First-principles data

compound & case & theory & remark & C 1s core-level binding energy (CLBE, from the surface's pre-adsorption vacuum level, aligned to one measured peak) [eV] \\
\hline
F-terminated monoclinic HfO2(001) (7.6 bridging F/nm²) & C atom (in C5HF6O2; bonded to O and 2 C; one of 2 alike) of reacted hexafluoroacetylacetone (enol) (split into C5HF6O2 (on Hf) and H (on O)), adsorbed at a surface density of 0.95 × 10¹⁴ per cm² & HSE06 ΔSCF on r2SCAN+rVV10 geometries & its lab check passed, but had no case like this; one of several forms of this termination; the surface is metastable, as it has a lower form; other products may be lower; less sure, as electrons probably drifted into a level that the hole pulls down & 293.56 \\